First-principles data

* Na₂LiTlTe₃ (#123): PBE ρ 4.416 g cm⁻³, average nearest-neighbor distance 3.069 Å, lattice parameter along the a axis 6.138 Å, lattice constant c 6.390 Å, mean interatomic distance between lithium and its 4 nearest neighbouring atoms 3.069 Å, mean interatomic distance between sodium and its 4 nearest neighbouring atoms 3.132 Å
* MgV2O6 (Amm2): r²SCAN (remark: doubtful) harmonic mean of the directional hole effective masses 2.633 m_e
* Sb4SSe2Te3 (Cm), sheet, 1 layer: HSEsol (remark: doubtful) electron affinity 4.12 eV
* SrPdZnSi2 (I-4m2), Cu substituting for Zn, 1 in 5: PBE lattice parameter along the a axis 4.278 Å, lattice constant c 10.22 Å, average distance from the dopant site to its 4 nearest neighbors 2.455 Å, atomic volume change ΔΩ/Ω_0 -0.587 %
* (112̄0)-oriented IrPd surface (#166), 5.4 Å film: r²SCAN work function 5.09 eV
* CoPd (R-3m), neutral Co vacancy, 32-atom cell, Co-rich: PBEsol E_form 1.32 eV
* HfTi₂Nb₃N₆ (#12): MACE-MPA-0 (machine-learned potential) formation enthalpy -1.40 eV per atom
* IrCoCuAl₃ (#99), Al-site Si (next to 4 Cu and 4 Ir), 1 in 12: r²SCAN energy of substitution 1.05 eV